With HSEsol, we obtain for HfTiSi2O8 [I-4m2] a calculated energy gap of 4.05 eV.
Calculations on the (112̄0) rhombohedral TlSbPBr surface [R3m, No. 160] (7.9 Å film) with PBE yield a calculated energy gap of 1.13 eV.
With PBE, we obtain for orthorhombic NbVP₂ [Imm2, No. 44] a calculated energy gap of 0.00 eV.
Calculations on the (010) monoclinic Cd₂Hg₃ZnTe₆ surface [Cm, No. 8] (6.7 Å film) with LDA yield a calculated energy gap of 1.37 eV.